DFT results

Formula	Method	Remark	Result
Cl diffusion along the Σ11 (113)[1-10] symmetric tilt grain boundary in fcc Cu	r2SCAN	this method missed its lab check	activation energy for diffusion along [1-10] (including any defect formation energy) 1.17 eV; activation energy for diffusion along [33-2] (including any defect formation energy) 1.40 eV; change in diffusion activation energy from bulk to boundary (direction of lowest activation energy) -0.27 eV; activation energy of the triple product sδD_gb minus that of bulk diffusion (easiest direction) -0.78 eV
Mn grain-boundary diffusion in fcc Rh along the Σ5 (310)[001] symmetric tilt boundary	PBEsol	the same calculation in r2SCAN missed its lab check	activation energy for diffusion along [001] (including any defect formation energy) 1.22 eV; activation energy for diffusion along [1-30] (including any defect formation energy) 1.40 eV; change in diffusion activation energy from bulk to boundary (direction of lowest activation energy) -2.69 eV; activation energy of the triple product sδD_gb minus that of bulk diffusion (easiest direction) -2.62 eV